Q: What does DFT (PBEsol) give for PbGe2Te3 [P21/m]?
A: The density is 7.135 g/cm³, the mean distance to the nearest neighbour is 2.957 Å, the lattice constant a is 7.303 Å, the lattice constant b is 4.200 Å, the lattice constant c is 11.44 Å and the β of the conventional cell is 102.7 °.

Q: What does r2SCAN meta-GGA give for PtFeMg2O6 [R-3]?
A: The density is 6.330 g/cm³, the mean distance to the nearest neighbour is 1.969 Å, the lattice constant a is 5.181 Å, the lattice constant c is 13.39 Å and the mean distance from the Mg site to its 3 nearest neighbours is 1.995 Å.

Task: estimate the r2SCAN meta-GGA result for Mg2Ti3O8 [C2/m].
Answer: density 3.772 g/cm³, mean distance to the nearest neighbour 1.951 Å, lattice constant b 5.924 Å and mean distance from the Ti site to its 6 nearest neighbours 1.959 Å

Task: estimate the DFT (PBEsol) result for Mg2Ru3O8 [C2/m].
Answer: density 5.714 g/cm³, mean distance to the nearest neighbour 1.985 Å, lattice constant b 5.571 Å and mean distance from the Mg site to its 6 nearest neighbours 2.109 Å